Computed values

* SrCaAg [Cmcm]: LDA density of states N(E) averaged over approximately EF ± 0.4 eV 0.862 states/eV per atom